Computed values

At the LAK + Boltzmann transport with a constant mean free path level, Hf3Ge2 (space group P4/mbm) (r2SCAN structure) (remark: the same calculation in r2SCAN missed its lab check; a component's sign depends on the scattering that is assumed) shows an ordinary weak-field Hall coefficient at 295 K (negative if electron-like) (field along a) of 0.689 ×10⁻¹⁰ m³/C, an ordinary weak-field Hall coefficient at 295 K (negative if electron-like) (field along c) of 3.13 ×10⁻¹⁰ m³/C and an ordinary weak-field Hall coefficient at 295 K (negative if electron-like) (averaged over directions) of 1.50 ×10⁻¹⁰ m³/C.
At the HSE06 + Boltzmann transport with a constant mean free path level, L12 TaIr3 (r2SCAN structure) (remark: the same calculation in r2SCAN missed its lab check) shows an ordinary weak-field Hall coefficient at 295 K (negative if electron-like) of 0.424 ×10⁻¹⁰ m³/C.
According to LAK + Boltzmann transport with a constant mean free path, IrIn3 (space group Pnma) (r2SCAN structure, axes c < a < b) (remark: the same calculation in r2SCAN missed its lab check) has an ordinary weak-field Hall coefficient at 295 K (negative if electron-like) (field along a) of -0.258 ×10⁻¹⁰ m³/C, an ordinary weak-field Hall coefficient at 295 K (negative if electron-like) (field along b) of 2.23 ×10⁻¹⁰ m³/C, an ordinary weak-field Hall coefficient at 295 K (negative if electron-like) (field along c) of 4.04 ×10⁻¹⁰ m³/C and an ordinary weak-field Hall coefficient at 295 K (negative if electron-like) (averaged over directions) of 2.00 ×10⁻¹⁰ m³/C.
According to LAK + Boltzmann transport with a constant mean free path, NiZnSb (space group F-43m) (r2SCAN structure) (remark: the same calculation in r2SCAN missed its lab check) has an ordinary weak-field Hall coefficient at 295 K (negative if electron-like) of 1.96 ×10⁻¹⁰ m³/C.
At the HSE06 + Boltzmann transport with a constant mean free path level, Chevrel phase CdMo6S8 (r2SCAN structure) (remark: the same calculation in r2SCAN missed its lab check) shows an ordinary weak-field Hall coefficient at 295 K (negative if electron-like) (field along a) of 3.21 ×10⁻¹⁰ m³/C, an ordinary weak-field Hall coefficient at 295 K (negative if electron-like) (field along c) of -6.21 ×10⁻¹⁰ m³/C and an ordinary weak-field Hall coefficient at 295 K (negative if electron-like) (averaged over directions) of 0.070 ×10⁻¹⁰ m³/C.
At the r2SCAN + Boltzmann transport with a constant mean free path level, LuB2C (space group Pbam) (r2SCAN structure, axes c < a < b) (remark: this method missed its lab check; the bands' parts of the mean Hall coefficient nearly cancel, so unequal scattering could change even its sign; so anisotropic that a polycrystal's value can lie far from the mean) shows an ordinary weak-field Hall coefficient at 295 K (negative if electron-like) (field along a) of -0.649 ×10⁻¹⁰ m³/C, an ordinary weak-field Hall coefficient at 295 K (negative if electron-like) (field along b) of 0.024 ×10⁻¹⁰ m³/C, an ordinary weak-field Hall coefficient at 295 K (negative if electron-like) (field along c) of 0.966 ×10⁻¹⁰ m³/C and an ordinary weak-field Hall coefficient at 295 K (negative if electron-like) (averaged over directions) of 0.114 ×10⁻¹⁰ m³/C.
According to HSE06 + Boltzmann transport with a constant relaxation time, orthorhombic tungsten ditelluride (r2SCAN structure, axes a < b < c) (remark: the same calculation in r2SCAN missed its lab check on Hall coefficients for a constant mean free path; without dispersion, so weakly bound layers or chains may lie too far apart; its Fermi surface is small, so slight doping could change this greatly; this method found a gap on its coarse mesh, which may be false; so anisotropic that a polycrystal's value can lie far from the mean) has an ordinary weak-field Hall coefficient at 295 K (negative if electron-like) (field along a) of -215 ×10⁻¹⁰ m³/C, an ordinary weak-field Hall coefficient at 295 K (negative if electron-like) (field along b) of -186 ×10⁻¹⁰ m³/C, an ordinary weak-field Hall coefficient at 295 K (negative if electron-like) (field along c) of -85.5 ×10⁻¹⁰ m³/C and an ordinary weak-field Hall coefficient at 295 K (negative if electron-like) (averaged over directions) of -162 ×10⁻¹⁰ m³/C.
According to LAK + Boltzmann transport with a constant relaxation time, ZrOsSi (space group Pnma) (r2SCAN structure, axes b < a < c) (remark: the same calculation in r2SCAN missed its lab check on Hall coefficients for a constant mean free path; its Fermi surface is small, so slight doping could change this greatly; it has a gap, or nearly one, in some functional, so may be no metal; a component's sign depends on the scattering that is assumed) has an ordinary weak-field Hall coefficient at 295 K (negative if electron-like) (field along a) of 155 ×10⁻¹⁰ m³/C, an ordinary weak-field Hall coefficient at 295 K (negative if electron-like) (field along b) of 269 ×10⁻¹⁰ m³/C, an ordinary weak-field Hall coefficient at 295 K (negative if electron-like) (field along c) of 6.93 ×10⁻¹⁰ m³/C and an ordinary weak-field Hall coefficient at 295 K (negative if electron-like) (averaged over directions) of 144 ×10⁻¹⁰ m³/C.